| Compound | Space group | Case | Method | Surface energy σ [J/m2] |
|---|---|---|---|---|
| AgZn2GaS4 | I-42m | (100) surface plane, 11.0 Å thin film | PET-MAD-S 1.6 (machine-learned potential) | 0.8 |
| NiSnBi | R-3m | (11-20) surface plane, 4.2 Å thin film | DFT-PBEsol | 0.7 |
| CuZn3Ga | Cmcm | (110) surface plane, 8.1 Å thin film | PET-OMAD-S (machine-learned potential) | 1.0 |
| NbRh2Al3 | P4/mmm | (110) surface plane, 8.3 Å thin film | r2SCAN+SOC | 2.0 |
| Pd5AgSn3 | P6_3/mcm | (11-20) surface plane, 7.9 Å thin film | DFT-PBEsol | 1.3 |
| Ba3Mg2As4 | C2/m | (010) surface, 6.8 Å film | DFT-PBEsol | 0.8 |
| BaCuSi | P213 | (001) surface, 6.5 Å film | DFT-PBEsol | 0.8 |
| CaCu2P2 | P4/nmm | (100) surface plane, 6.0 Å thin film | MACE-MPA-0 (machine-learned potential) | 0.8 |